DFT results

At the PET-OMat-S (machine-learned potential) level, ordered Zn0.8Cd0.2S0.6Se0.4 in Cm shows a bulk modulus of 60 GPa.
At the PBE level, the neutral N self-interstitial (N_i) in Li16N8Nb2O in R-3 (27-atom simulation cell, with respect to the elemental phases) shows a formation energy of 2.0 eV.
According to r²SCAN, a Zr substitutional on Nb (Zr_Nb) in A15 triniobium tin in Pm-3n (x_Zr = 8.33%) (remark: doubtful: the average over energy may be far from the value at the Fermi level itself, and can even change the other way) has a density of states within about 0.4 eV of the Fermi level of 1.119 states/eV per atom.
At the r2SCAN+D3(BJ) level, a neutral Ga-on-Al antisite in Ga2AlAs3 in P21 (24-atom cell, from the pure elements) (remark: doubtful: it includes the strain energy of another functional's geometry) shows a formation energy of 0.3 eV.
According to rev-vdW-DF2, a 2D form of O4Pb3Sn in I4mm (2-layer slab) has a hole mass (harmonic mean over directions) of 7.793 m_e.
At the r²SCAN level, a C substitutional on N (C_N) (next to 3 V) in Al3N8V3 in P-6 (x_C = 12.5%) (remark: doubtful) shows a net spin moment of the cell of 0.111 μB and a largest spin moment on one atom of 0.282 μB.
At the r²SCAN level, an Al substitutional on Ga (Al_Ga) (site 1 of 2) in BiGa2Se4 in P4/nnc (1 out of 8) shows a computed widest gap near the Fermi level of 2.379 eV and a computed gap between filled and empty levels of 2.379 eV.
At the PBEsol level, the Nb2Se3(010) surface in P21/m (slab thickness = 6.9 Å) shows a work function of 4.9 eV.
At the r2SCAN0 level, a sheet of CdCl2-type NiCl2 in R-3m (3 layers) shows a net magnetic moment of 0.7 μB/atom.
At the PBE+D3(BJ) level, a neutral Se vacancy (site 6 of 6) in WMoSe3Te in P3m1 (36-atom cell) shows a mean outward shift of the defect site's first shell of neighbours of 0.061 Å and a largest shift of a host atom of 0.138 Å.
At the MACE-MPA-0 (machine-learned potential) level, titanium orthosilicate in Cmmm shows a shear modulus (Hill average) of 153.7 GPa, a Young's modulus (Hill average) of 382.3 GPa, a Poisson's ratio (Hill average) of 0.244, a longitudinal speed of sound in a polycrystal of 10.41 km/s, a transverse speed of sound in a polycrystal of 6.061 km/s and an elastic Debye temperature of 953.4 K.
At the PBEsol level, Zn substituting for Al (site 1 of 3) in Al3GaO6 in Cm (1 in 9) shows a lattice constant a of 12.05 Å, a lattice constant b of 2.981 Å, a lattice constant c of 5.690 Å, a mean distance from the doped site to its 6 nearest neighbours of 2.076 Å and a change in volume per atom of 1.891 %.